{"compound": "In2SSe", "space_group": "P-3m1, no. 164", "system": "two-dimensional structure, 1 layer", "method": "HSE06@PBE", "computed bandgap [eV]": 2.45}
{"compound": "zircon (O4SiZr)", "system": "(110) slab, 9.4 Å film", "method": "RPBE", "computed minimum direct band gap [eV]": 4.276}
{"compound": "(100) As2Ga3P surface", "space_group": "Imm2, no. 44", "system": "7.9 Å film", "method": "PBEsol", "CBM depth below vacuum [eV]": 4.11}
{"compound": "ZrTi3Ge4Si4", "space_group": "C222", "method": "AM05", "remark": "doubtful: it includes the strain energy of another functional's geometry", "ΔH_f [eV atom⁻¹]": -0.60}
{"compound": "In2GaP2As", "space_group": "Imm2", "system": "(010) surface, 4.2 Å film", "method": "PBE", "surface energy [J m⁻²]": 0.44}
{"compound": "GeHf2O8Si", "space_group": "I-4m2, no. 119", "system": "neutral O monovacancy (V_O) (next to 1 Si), 36-atom cell, from the pure elements", "method": "LDA", "remark": "doubtful: it includes the strain energy of another functional's geometry", "defect formation enthalpy ΔH_f [eV]": 6.19}
{"compound": "(11-20) CGe2Si3 surface", "space_group": "P3m1, no. 156", "system": "7.3 Å film", "method": "PBEsol", "surface energy [J m⁻²]": 0.71}
{"compound": "(010) GePt2Si surface", "space_group": "Pmc2_1, no. 26", "system": "17.9 Å film", "method": "PBE", "electron work function [eV]": 4.56}
{"compound": "HfO6Sr2Zr", "space_group": "I4/m, no. 87", "system": "H replacing O (H_O) (2-fold site), 1 in 18", "method": "PBE", "cell length a [Å]": 5.812, "c lattice constant [Å]": 8.373, "average distance from the dopant site to its 2 nearest neighbors [Å]": 2.163, "relative change in volume per atom [%]": 0.437}
{"compound": "Fe2CoCu", "space_group": "Pmmm", "system": "(110) surface, 8.0 Å film", "method": "SevenNet-0 (machine-learned potential)", "surface energy [J m⁻²]": 1.60}
{"compound": "alpha-LiGaO2", "space_group": "R-3m", "system": "(11-20) surface, 4.4 Å film", "method": "WC", "remark": "doubtful: it includes the strain energy of another functional's geometry", "surface energy [J m⁻²]": 1.90}
{"compound": "CN2Nb3", "space_group": "Amm2, no. 38", "method": "PBEsol", "remark": "doubtful: the average over energy may be far from the value at the Fermi level itself, and can even change the other way", "density of states within about 0.4 eV of the Fermi energy [states/eV per atom]": 0.413}
{"compound": "AgNaSe", "space_group": "P4/nmm, no. 129", "system": "neutral antisite Ag on the Na sublattice (Ag_Na), 24-atom cell", "method": "AM05", "computed occupied-unoccupied gap [eV]": 0.000}
{"compound": "(010) S2SeTi3 surface", "space_group": "Cm, no. 8", "system": "9.8 Å film", "method": "r2SCAN", "electron work function [eV]": 3.61}
{"compound": "(010) Li2NbO6Ta surface", "space_group": "Amm2, no. 38", "system": "13.1 Å film", "method": "LDA", "computed bandgap [eV]": 3.33}
{"compound": "AsNb2P", "space_group": "Imm2, no. 44", "method": "PBE", "density of states within about 0.4 eV of the Fermi energy [states/eV per atom]": 0.277}
{"compound": "(110) BCa3N3 surface", "space_group": "P4/mmm, no. 123", "system": "10.1 Å film", "method": "PBE", "⟨d_NN⟩ [Å]": 1.892, "z_max − z_min of the slab's atomic positions [Å]": 7.586, "closest atom–atom distance [Å]": 1.355}
{"compound": "Al3Li", "system": "(111)-oriented slab, about 12 Å thick", "method": "revPBE", "remark": "doubtful", "density of states within about 0.2 eV of the Fermi energy [states/eV per atom]": 0.401}
{"compound": "KLiSe", "space_group": "P4/nmm, no. 129", "system": "Zn replacing Li (Zn_Li), 1 in 16", "method": "r2SCAN", "remark": "doubtful", "total magnetization of the cell [μ_B]": 1, "maximum site-projected spin moment [μ_B]": 0.234}
{"compound": "BaO6SnSrTi", "space_group": "Pmm2, no. 25", "method": "rigid-ion Morse (force field)", "remark": "doubtful", "polycrystalline shear modulus in the Voigt-Reuss-Hill approximation [GPa]": 90.87, "E_Hill [GPa]": 229.2, "maximum phonon frequency at Γ (simulation cell) [1/cm]": 751.5, "Poisson's ratio ν_H in the Hill approximation": 0.261, "aggregate compressional wave velocity V_P [km s⁻¹]": 6.738, "v_t (polycrystal) [km s⁻¹]": 3.832}
{"compound": "(100) SeTeZn2 surface", "space_group": "Pmn2_1, no. 31", "system": "8.3 Å film", "method": "LDA", "CBM depth below vacuum [eV]": 3.78}
{"compound": "Bi2SeTe2", "system": "two-dimensional structure", "method": "HSE06", "computed bandgap [eV]": 1.49}
{"compound": "InGaS2", "space_group": "R3m", "system": "sheet, 2 layers", "method": "HSE06@PBE", "computed minimum direct band gap [eV]": 2.251}
{"compound": "hexagonal MoTe2", "system": "two-dimensional structure, 3 layers", "method": "vdW-DF-cx", "ionization energy [eV]": 4.92, "measured": "MoTe2 (P63/mmc): ionisation energy 4.9 eV ((0001) face, photoemission)"}